compound & symmetry & functional & plasma frequency [eV] & rms Fermi velocity [×10⁵ m/s] & resistivity times mean free path [×10⁻¹⁶ Ω m²] & lowest plasma frequency [eV] & highest plasma frequency [eV] & resistivity times mean free path along best axis [×10⁻¹⁶ Ω m²] \\
\hline
orthorhombic Mn$_5$Co & Cmmm & r2SCAN & 3.62 & 3.26 & 13.6 & 2.61 & 4.15 & 10.6 \\
orthorhombic Mg$_8$RhIn$_2$ & Immm & r2SCAN & 5.20 & 8.68 & 16.4 & 5.13 & 5.30 & 15.8 \\